DFT results

Sb2S3, sheet by PBE -> average nearest-neighbor distance 2.725 Å, vertical distance between the top and bottom atoms 6.511 Å, lattice parameter along the a axis 3.921 Å, mean radius of the first coordination shell around the sulfur site 2.793 Å
HfTiSiGe in Pm by SevenNet-0 (machine-learned potential) -> mean atomic volume 17 Å^3/atom
PdNiGeSi in Pm by MACE-MPA-0 (machine-learned potential) -> VRH shear modulus G 58.73 GPa, Young's modulus E in the Hill approximation 153.9 GPa
SiGe in Imm2, +1% biaxial strain in the (010) plane, other dimensions held by PBEsol -> directional harmonic mean hole mass ⟨1/m_h*⟩⁻¹ 0.136 m0, strain-induced change in total energy 2.506 meV atom⁻¹, mean in-plane stress σ_∥ (positive = tensile) 1.953 GPa
Al2PAs in P3m1, -1.5% biaxial strain in the (11-20) plane by GFN1-xTB (tight binding) -> strain-induced change in total energy 3.844 meV atom⁻¹, mean in-plane stress σ_∥ (positive = tensile) -1.893 GPa
orthorhombic MgGeN2 in Pna21, +1% uniaxial strain along [010] by PBEsol -> average electron effective mass 0.24 m0
NbIrSi2 in P21/m, at 6 GPa by PBEsol -> DOS near E_F (about ±0.2 eV) 0.522 states/eV per atom
Ag3Cu3Sn2 in Pm, +2% uniaxial strain along [001], other dimensions held by PBEsol -> DOS near E_F (about ±0.2 eV) 0.258 states/eV per atom, strain-induced change in total energy 2.182 meV atom⁻¹, stress along the uniaxial loading direction (positive for tension) 2.363 GPa
Mg2Pb3S4Se in Imm2 by PBEsol -> mean atomic volume 23 Å^3/atom
VAlO3 in R-3 by PBE+U (remark: doubtful: it includes the strain energy of another functional's geometry) -> ΔE relative to R32 -143.3 meV atom⁻¹
Ni9Al2Ge in P4/mmm, +0.75% biaxial strain in the (100) plane by SevenNet-l3i5 (machine-learned potential) -> mean atomic volume 11 Å^3/atom
HfWN2 in P-6m2 by PBEsol -> enthalpy of formation -1.1 eV per atom